Calculated properties

According to PBEsol, polar orthorhombic (Pca21) ZrO2 with Al on 6.25% of the cation sites, compensating vacancies on 1.56% of the O sites and uncompensated vacancies on 1.56% of the O sites (stress-free, one quasi-random Zr30Al2O62 cell, single domain, axis 1 the long one and 3 along the polarization as counted from fluorite) (remark: not checked against measurements) has an elastic constant C11 of 315 GPa, an elastic constant C22 of 362 GPa, an elastic constant C33 of 360 GPa, an elastic constant C23 of 125 GPa, an elastic constant C13 of 100 GPa and an elastic constant C12 of 130 GPa.
According to r2SCAN+rVV10, yttrium-doped ZrO<sub>2</sub> in the polar Pca2_1 phase, Y on 12.5% of cation sites with compensating V_O on 3.12% of O sites (biaxially strained (+2%) (111) film, one Zr<sub>28</sub>Y<sub>4</sub>O<sub>62</sub> special quasi-random supercell, monodomain state, direction 1 the long axis and direction 3 the polar axis, with P measured from fluorite) (remark: not checked against measurements; the polar phase is strongly distorted; a more distorted form of the stress-free polar phase is lower) has an elastic constant C11 of 270 GPa, an elastic constant C22 of 347 GPa, an elastic constant C33 of 360 GPa, an elastic constant C23 of 117 GPa, an elastic constant C13 of 80 GPa and an elastic constant C12 of 106 GPa.
At the LDA level, wurtzite BeO doped with 33.3% Zn on the cation sites (0 GPa, Be<sub>32</sub>Zn<sub>16</sub>O<sub>48</sub> quasirandom supercell, single configuration, one polar domain) (remark: not checked against measurements) shows an elastic constant C11 of 335 GPa, an elastic constant C12 of 138 GPa, an elastic constant C13 of 119 GPa, an elastic constant C33 of 365 GPa and an elastic constant C44 of 88 GPa.
According to PBEsol, wurtzite GaN doped with 4.17% Yb on the cation sites (0 GPa, Ga<sub>46</sub>Yb<sub>2</sub>N<sub>48</sub> quasirandom supercell, single configuration, one polar domain) (remark: not checked against measurements) has an elastic constant C11 of 326 GPa, an elastic constant C12 of 127 GPa, an elastic constant C13 of 99 GPa, an elastic constant C33 of 351 GPa and an elastic constant C44 of 86 GPa.
At the r²SCAN level, wurtzite Al0.67Sc0.33N with Zn on 2.08% of the cation sites and Si on 2.08% of the cation sites (stress-free, one quasi-random Al30Sc16SiZnN48 cell, single domain) (remark: not checked against measurements) shows an elastic constant C11 of 309 GPa, an elastic constant C12 of 146 GPa, an elastic constant C13 of 130 GPa, an elastic constant C33 of 214 GPa and an elastic constant C44 of 100 GPa.
According to LDA, strontium-doped ZrO<sub>2</sub> in the polar Pca2_1 phase, Sr on 3.12% of cation sites with compensating V_O on 1.56% of O sites (biaxially strained (-1%) (001) film, one Zr<sub>31</sub>SrO<sub>63</sub> special quasi-random supercell, monodomain state, direction 1 the long axis and direction 3 the polar axis, with P measured from fluorite) (remark: not checked against measurements) has an elastic constant C11 of 409 GPa, an elastic constant C22 of 370 GPa, an elastic constant C33 of 374 GPa, an elastic constant C23 of 132 GPa, an elastic constant C13 of 138 GPa and an elastic constant C12 of 180 GPa.
According to HSE06, wurtzite-type GaN with magnesium substituted on 12.5% and zirconium on 12.5% of the cation sites (0 GPa, Ga<sub>36</sub>Mg<sub>6</sub>Zr<sub>6</sub>N<sub>48</sub> quasirandom supercell, single configuration, one polar domain) (remark: not checked against measurements) has an elastic constant C11 of 304 GPa, an elastic constant C12 of 133 GPa, an elastic constant C13 of 109 GPa, an elastic constant C33 of 266 GPa and an elastic constant C44 of 85 GPa.
According to HSE06, wurtzite-type ZnO with lithium substituted on 16.7% and aluminum on 16.7% of the cation sites (0 GPa, Zn<sub>32</sub>Li<sub>8</sub>Al<sub>8</sub>O<sub>48</sub> quasirandom supercell, single configuration, one polar domain) (remark: not checked against measurements) has an elastic constant C11 of 181 GPa, an elastic constant C12 of 89 GPa, an elastic constant C13 of 78 GPa, an elastic constant C33 of 174 GPa and an elastic constant C44 of 45 GPa.
At the r²SCAN level, wurtzite GaN doped with 25% Sc on the cation sites ((0001) layer biaxially strained by -3%, one quasi-random Ga<sub>36</sub>Sc<sub>12</sub>N<sub>48</sub> structure, one polar domain) (remark: not checked against measurements) shows an elastic constant C11 of 331 GPa, an elastic constant C12 of 166 GPa, an elastic constant C13 of 129 GPa, an elastic constant C33 of 339 GPa and an elastic constant C44 of 67 GPa.
At the r2SCAN+rVV10 level, wurtzite-type AlN with zinc substituted on 8.33% and hafnium on 8.33% of the cation sites ((0001) layer biaxially strained by +3%, one quasi-random Al<sub>40</sub>Zn<sub>4</sub>Hf<sub>4</sub>N<sub>48</sub> structure, one polar domain) (remark: not checked against measurements) shows an elastic constant C11 of 318 GPa, an elastic constant C12 of 108 GPa, an elastic constant C13 of 113 GPa, an elastic constant C33 of 239 GPa and an elastic constant C44 of 119 GPa.
According to r2SCAN+rVV10, polar o-HfO<sub>2</sub> co-doped with cation-site Nb (6.25%) and anion-site N (3.12%) (σ = 0, Hf<sub>30</sub>Nb<sub>2</sub>O<sub>62</sub>N<sub>2</sub> SQS (one configuration), monodomain, direction 1 = longest axis, direction 3 = +P defined from the fluorite structure) (remark: not checked against measurements) has an elastic constant C11 of 398 GPa, an elastic constant C22 of 416 GPa, an elastic constant C33 of 413 GPa, an elastic constant C23 of 135 GPa, an elastic constant C13 of 116 GPa and an elastic constant C12 of 149 GPa.
At the PBEsol level, wurtzite-type GaN with beryllium substituted on 16.7% and silicon on 16.7% of the cation sites (0 GPa, Ga<sub>32</sub>Be<sub>8</sub>Si<sub>8</sub>N<sub>48</sub> quasirandom supercell, single configuration, one polar domain) (remark: not checked against measurements) shows an elastic constant C11 of 352 GPa, an elastic constant C12 of 119 GPa, an elastic constant C13 of 92 GPa, an elastic constant C33 of 394 GPa and an elastic constant C44 of 101 GPa.
According to PBEsol, wurtzite GaN with La on 16.7% of the cation sites ((0001) film at +1% biaxial strain, one quasi-random Ga40La8N48 cell, single domain) (remark: not checked against measurements) has an elastic constant C11 of 238 GPa, an elastic constant C12 of 109 GPa, an elastic constant C13 of 95 GPa, an elastic constant C33 of 260 GPa and an elastic constant C44 of 65 GPa.
According to LDA, wurtzite Al<sub>0.83</sub>Sc<sub>0.17</sub>N doped with 8.33% La on the cation sites (0 GPa, Al<sub>36</sub>Sc<sub>8</sub>La<sub>4</sub>N<sub>48</sub> quasirandom supercell, single configuration, one polar domain) (remark: not checked against measurements) has an elastic constant C11 of 281 GPa, an elastic constant C12 of 147 GPa, an elastic constant C13 of 121 GPa, an elastic constant C33 of 242 GPa and an elastic constant C44 of 81 GPa.
According to r²SCAN, polar orthorhombic (Pca21) Hf0.5Zr0.5O2 with Ce on 6.25% of the cation sites ((111) film at -2% biaxial strain, one quasi-random Hf15Zr15Ce2O64 cell, single domain, axis 1 the long one and 3 along the polarization as counted from fluorite) (remark: not checked against measurements) has an elastic constant C11 of 405 GPa, an elastic constant C22 of 411 GPa, an elastic constant C33 of 398 GPa, an elastic constant C23 of 143 GPa, an elastic constant C13 of 133 GPa and an elastic constant C12 of 169 GPa.
At the r²SCAN level, w-Al<sub>0.83</sub>Sc<sub>0.17</sub>N with mutually compensating cation and nitrogen vacancies (4.17% and 4.17% of the respective sublattices) (0 GPa, Al<sub>38</sub>Sc<sub>8</sub>N<sub>46</sub> quasirandom supercell, single configuration, one polar domain) shows an elastic constant C11 of 302 GPa, an elastic constant C12 of 130 GPa, an elastic constant C13 of 107 GPa, an elastic constant C33 of 215 GPa and an elastic constant C44 of 97 GPa.
According to r2SCAN+rVV10, Gd,Sc-codoped polar orthorhombic (Pca2_1) HfO<sub>2</sub> with Gd on 6.25% and Sc on 6.25% of the cation sites and compensating vacancies on 3.12% of the O sites (σ = 0, Hf<sub>28</sub>Gd<sub>2</sub>Sc<sub>2</sub>O<sub>62</sub> SQS (one configuration), monodomain, direction 1 = longest axis, direction 3 = +P defined from the fluorite structure) (remark: not checked against measurements) has an elastic constant C11 of 375 GPa, an elastic constant C22 of 382 GPa, an elastic constant C33 of 389 GPa, an elastic constant C23 of 131 GPa, an elastic constant C13 of 122 GPa and an elastic constant C12 of 150 GPa.
At the PBEsol level, polar orthorhombic (Pca21) Hf0.5Zr0.5O2 with Ge on 6.25% of the cation sites and Ti on 6.25% of the cation sites (stress-free, one quasi-random Hf14Zr14Ge2Ti2O64 cell, single domain, axis 1 the long one and 3 along the polarization as counted from fluorite) (remark: not checked against measurements) shows an elastic constant C11 of 275 GPa, an elastic constant C22 of 363 GPa, an elastic constant C33 of 368 GPa, an elastic constant C23 of 124 GPa, an elastic constant C13 of 82 GPa and an elastic constant C12 of 106 GPa.
At the r2SCAN+rVV10 level, wurtzite ZnO with Ca on 8.33% of the cation sites ((0001) film at -3% biaxial strain, one quasi-random Zn44Ca4O48 cell, single domain) (remark: not checked against measurements) shows an elastic constant C11 of 199 GPa, an elastic constant C12 of 134 GPa, an elastic constant C13 of 127 GPa, an elastic constant C33 of 254 GPa and an elastic constant C44 of 26 GPa.
At the r²SCAN level, wurtzite-type GaN with calcium substituted on 8.33% and hafnium on 8.33% of the cation sites ((0001) layer biaxially strained by 0%, one quasi-random Ga<sub>40</sub>Ca<sub>4</sub>Hf<sub>4</sub>N<sub>48</sub> structure, one polar domain) (remark: not checked against measurements) shows an elastic constant C11 of 297 GPa, an elastic constant C12 of 130 GPa, an elastic constant C13 of 106 GPa, an elastic constant C33 of 297 GPa and an elastic constant C44 of 81 GPa.
At the r2SCAN+rVV10 level, wurtzite GaN doped with 8.33% Y on the cation sites (0 GPa, Ga<sub>44</sub>Y<sub>4</sub>N<sub>48</sub> quasirandom supercell, single configuration, one polar domain) (remark: not checked against measurements) shows an elastic constant C11 of 322 GPa, an elastic constant C12 of 137 GPa, an elastic constant C13 of 109 GPa, an elastic constant C33 of 333 GPa and an elastic constant C44 of 86 GPa.
According to PBEsol, wurtzite-type AlN with calcium substituted on 16.7% and zirconium on 16.7% of the cation sites ((0001) layer biaxially strained by -3%, one quasi-random Al<sub>32</sub>Ca<sub>8</sub>Zr<sub>8</sub>N<sub>48</sub> structure, one polar domain) (remark: not checked against measurements) has an elastic constant C11 of 264 GPa, an elastic constant C12 of 137 GPa, an elastic constant C13 of 122 GPa, an elastic constant C33 of 266 GPa and an elastic constant C44 of 54 GPa.
At the r²SCAN level, polar orthorhombic ZrO<sub>2</sub> with both Ge substitution (3.12% of cation sites) and uncompensated O-site vacancies (1.56% of O sites) (σ = 0, Zr<sub>31</sub>GeO<sub>63</sub> SQS (one configuration), monodomain, direction 1 = longest axis, direction 3 = +P defined from the fluorite structure) (remark: not checked against measurements) shows an elastic constant C11 of 335 GPa, an elastic constant C22 of 358 GPa, an elastic constant C33 of 352 GPa, an elastic constant C23 of 114 GPa, an elastic constant C13 of 92 GPa and an elastic constant C12 of 124 GPa.
According to LDA, wurtzite-type AlN with indium substituted on 4.17% and gadolinium on 4.17% of the cation sites (0 GPa, Al<sub>44</sub>In<sub>2</sub>Gd<sub>2</sub>N<sub>48</sub> quasirandom supercell, single configuration, one polar domain) (remark: not checked against measurements) has an elastic constant C11 of 359 GPa, an elastic constant C12 of 142 GPa, an elastic constant C13 of 116 GPa, an elastic constant C33 of 342 GPa and an elastic constant C44 of 103 GPa.